First-principles data

Mo diffusion along the [1-100] symmetric tilt boundary with a (11-23) boundary plane in hcp Ru
functional: RPBE
remark: the same calculation in r2SCAN missed its lab check; may depend on the cell's width
minimum activation energy over directions, referenced to bulk diffusion: -2.41 eV
minimum Qgb plus segregation energy, relative to lattice diffusion: -2.71 eV

surface reaction AlF(ads) + H(ads) → Al(ads) + HF(ads) on Rh(100)
functional: r2SCAN+rVV10//rev-vdW-DF2
remark: the same calculation in rev-vdW-DF2 missed its lab check; no saddle was found on the path; the top lies below the separated reactants or products
energy barrier of the proposed pathway from the isolated adsorbed reactants: 2.25 eV

rutile GeO2 (P42/mnm), Al on Ge's site next to Si on Ge's site, charge -1
functional: DFT-r2SCAN
mean Bader charge per atom for 2 Ge atoms lying 4.3 Å from the defect center: 2.58 e

indium phosphide InP, defect pair of a H interstitial defect and a vacancy on the P sublattice (H_i–V_P), charge +1, spin 1/2, about Cs symmetry, nucleus: In with 4 P at 2.55 to 2.56 Å, 4.23 Å from the atom with the most spin, mean of 2 alike
functional: DD-PBE0 on HSE06 geometries
remark: this charge is never the stable one; the isotropic part lacks core polarization
A_iso(¹¹⁵In): 143 MHz
anisotropic ¹¹⁵In hyperfine interaction constant b (A∥ = a + 2b): 7.58 MHz